interstitial oxygen near the interface between amorphous Al$_2$O$_3$ and the underlying amorphous SiO$_2$, d = 5.5 Å from interface 2 into a-Al$_2$O$_3$, bonding: 1 O (q = +2), 2 Al (q = -2) | HSE06 (remark: one site in one model; a metastable level; includes a wider rearrangement of the stack; the defect moves or rebonds away from this site; not converged with the cell's size; its depth differs with its charge; this method missed its lab check) | transition level above valence band of amorphous Al2O3 (0/-1): 2.94 eV | transition level below conduction band of amorphous Al2O3 (0/-1): 2.50 eV | transition level above valence band of amorphous SiO2 (0/-1): 3.43 eV | transition level below conduction band of amorphous SiO2 (0/-1): 4.05 eV